Simulation summary

Ir3CuZn4 in I4/mmm, (100) surface, 4.2 Å film | PBEsol | mean density of states in a window of roughly ±0.2 eV centred on E_F 0.820 states/eV per atom
Ti3Nb2C2N3 in I4/mmm | rev-vdW-DF2 | mean density of states in a window of roughly ±0.2 eV centred on E_F 0.398 states/eV per atom
Pd3Te2 in R32 | PBEsol | mean density of states in a window of roughly ±0.2 eV centred on E_F 0.325 states/eV per atom
RhAg2F8 in C2/m, (100)-oriented surface, 9.6 Å film | PBEsol | mean density of states in a window of roughly ±0.2 eV centred on E_F 0.737 states/eV per atom | spin polarisation in the vicinity of the Fermi level -59.66 % | largest atomic spin magnetic moment 0.830 μ_B
Rh2Ni3, (0001) film, about 10 Å thick ({111} on the underlying cubic axes), with Cu for the outermost Ni | HSE06 | mean density of states in a window of roughly ±0.2 eV centred on E_F 0.377 states/eV per atom | spin polarisation in the vicinity of the Fermi level -10.81 % | largest atomic spin magnetic moment 1.235 μ_B
TaSe2 in R-3m | HSEsol | mean density of states in a window of roughly ±0.2 eV centred on E_F 0.453 states/eV per atom | Fermi velocity averaged over the Fermi surface 5.957 10⁵ m/s
MnNi3Zn2 in P-3m1, (10-10)-oriented surface, 3.5 Å film | r²SCAN | mean density of states in a window of roughly ±0.2 eV centred on E_F 0.543 states/eV per atom | spin polarisation in the vicinity of the Fermi level -18.46 %
RbKN4 in C2/m, (010) surface, 4.4 Å film | SOGGA | mean density of states in a window of roughly ±0.2 eV centred on E_F 0.833 states/eV per atom